Task: estimate the PET-MAD (a learned potential, unrelaxed) result for Se_Ge on the film side of the a-Ti₀.₅₀(Si,Ge)0.50/Si₀.₅Ge₀.₅ contact (sample 5, site 2, neighbors: 1 Ti + 2 Ge + 2 Si).
Answer: energy of segregation from the bulk -0.965 eV

Task: estimate the r²SCAN (VASP, relaxed, spin orbit: False) result for In for Si in the film (site 8, with 8 Ti and 1 Si as neighbours) at a contact of amorphous Ti0.62Si0.38 on Si, sample 2.
Answer: energy of segregation from the bulk 0.163 eV, electron SBH shift 0.0469 eV and volume change on adding the dopant 4.73 Å³

Task: estimate the HSE06 + spin-orbit coupling result for Ga_Si at the a-Ti₀.₅₀Si₀.₅₀/Si contact (plane 5, site 1, 4 Si neighbours, sample 1).
Answer: energy of segregation from the bulk -0.773 eV and electron SBH shift 0.882 eV

Q: What does r²SCAN (VASP, unrelaxed, k points: 3) give for As for Si in plane 4 (site 1, with 4 Si as neighbours) at a contact of amorphous Ti0.50Si0.50 on Si, wide sample 5?
A: The energy of segregation from the bulk is -0.467 eV and the electron SBH shift is -0.487 eV.

Q: What does r²SCAN (VASP, relaxed, force limit: 0.01) give for Ga-doped a-Ti₀.₅₀(Si,Ge)0.50/Si₀.₅Ge₀.₅ contact sample 17 (dopant on Si site 1, plane 3, coordination: 3 Ge + 1 Si)?
A: The energy of segregation from the bulk is -0.279 eV, the electron SBH shift is 0.557 eV and the volume change on adding the dopant is -1.54 Å³.

Q: What does HSE06 (VASP, unrelaxed) give for P_Ge on the film side of the a-Ti₀.₅₀(Si,Ge)0.50/Si₀.₅Ge₀.₅ contact (sample 4, site 6, neighbors: 7 Ti + 1 Ge + 1 Si)?
A: The energy of segregation from the bulk is -1.26 eV and the electron SBH shift is 0.0347 eV.

Task: estimate the r²SCAN (VASP, relaxed) result for B-doped a-Ti₀.₃₃(Si,Ge)0.67/Si₀.₅Ge₀.₅ contact sample 4 (dopant on Si site 2, plane 4, coordination: 3 Ge + 1 Si).
Answer: energy of segregation from the bulk -0.256 eV, electron SBH shift 0.686 eV and volume change on adding the dopant -10.1 Å³

Q: What does PET-MAD (a learned potential, unrelaxed) give for In for Si in plane 3 (site 2, with 2 Ge and 2 Si as neighbours) at a contact of amorphous Ti0.50(Si,Ge)0.50 on Si0.5Ge0.5, sample 9?
A: The energy of segregation from the bulk is -0.408 eV.

Q: What does r²SCAN (VASP, relaxed) give for the sulfur dopant replacing germanium at site 3 of atomic plane 2 (coordinated by 2 Ge and 2 Si) at the interface between Si₀.₅Ge₀.₅ and amorphous Ti₀.₅₀(Si,Ge)0.50, wide sample 1?
A: The energy of segregation from the bulk is -1.94 eV, the electron SBH shift is -0.213 eV and the volume change on adding the dopant is -1.30 Å³.

Q: What does r²SCAN (VASP, unrelaxed) give for P_Si at the a-Ti₀.₃₃Si₀.₆₇/Si contact (plane 4, site 1, 4 Si neighbours, sample 1)?
A: The energy of segregation from the bulk is -0.449 eV and the electron SBH shift is -0.796 eV.

Q: What does r²SCAN (VASP, relaxed) give for the antimony dopant replacing germanium at site 5 of atomic plane 3 (coordinated by 1 Ge and 3 Si) at the interface between Si₀.₅Ge₀.₅ and amorphous Ti₀.₅₀(Si,Ge)0.50, wide sample 6?
A: The energy of segregation from the bulk is -0.74 eV, the electron SBH shift is -0.284 eV and the volume change on adding the dopant is 9.61 Å³.

Q: What does r²SCAN (VASP, relaxed) give for S for Si in the film (site 3, with 7 Ti and 1 Si as neighbours) at a contact of amorphous Ti0.50Si0.50 on Si, sample 7?
A: The energy of segregation from the bulk is -2.35 eV, the electron SBH shift is -0.00645 eV and the volume change on adding the dopant is 0.0302 Å³.

Q: What does PET-MAD (a learned potential, unrelaxed) give for B_Si at the a-Ti₀.₅₀Si₀.₅₀/Si contact (plane 5, site 1, 4 Si neighbours, sample 2)?
A: The energy of segregation from the bulk is -0.0989 eV.

Task: estimate the HSE06 + spin-orbit coupling result for Si-site B at the junction of amorphous Co₀.₅₀Si₀.₅₀ with Si (sample no. 1, layer 1, site no. 2, local environment: 3 Co, 4 Si).
Answer: energy of segregation from the bulk -0.362 eV and electron SBH shift -0.08 eV

Q: What does r²SCAN (VASP, relaxed, cutoff ev: 450, force limit: 0.01, spin orbit: False) give for Sn for Si in plane 5 (site 4, with 4 Si as neighbours) at a contact of amorphous Ti0.33Si0.67 on Si, sample 4?
A: The energy of segregation from the bulk is -0.0932 eV, the electron SBH shift is -0.0182 eV and the volume change on adding the dopant is 6.07 Å³.

Task: estimate the HSE06 + spin-orbit coupling result for Si-site Sb at the junction of amorphous Ti₀.₅₀Si₀.₅₀ with Si (sample no. 8, layer 1, site no. 4, local environment: 2 Ti, 2 Si).
Answer: energy of segregation from the bulk -1.80 eV and electron SBH shift -0.245 eV

Task: estimate the HSE06 + spin-orbit coupling result for sample 3 of the interface between amorphous Ti₀.₃₃(Si,Ge)0.67 and the underlying Si₀.₅Ge₀.₅ with As-for-Ge substitution in the film (site 5, adjacent to 3 Ti and 2 Si).
Answer: energy of segregation from the bulk -1.33 eV and electron SBH shift 0.0245 eV

Q: What does HSE06 + spin-orbit coupling give for Al_Si at the a-Ti₀.₅₀Si₀.₅₀/Si contact (plane 5, site 2, 4 Si neighbours, sample 20)?
A: The energy of segregation from the bulk is -0.257 eV and the electron SBH shift is 1.20 eV.

Task: estimate the PET-MAD (a learned potential, unrelaxed) result for Se_Si at the a-Ti₀.₅₀Si₀.₅₀/Si contact (plane 4, site 4, 4 Si neighbours, sample 14).
Answer: energy of segregation from the bulk -0.129 eV

Q: What does r²SCAN (VASP, relaxed) give for Si-site Sb at the junction of amorphous Pt₀.₅₀Si₀.₅₀ with Si (sample no. 2, layer 1, site no. 1, local environment: 2 Pt, 2 Si)?
A: The energy of segregation from the bulk is -0.92 eV, the electron SBH shift is -0.151 eV and the volume change on adding the dopant is 11.5 Å³.